{"compound": "high quartz (SiO2)", "system": "+1.5% [1-100] uniaxial strain", "method": "PBEsol", "remark": "doubtful", "hole effective mass (harmonic mean over directions) [mₑ]": 2.475}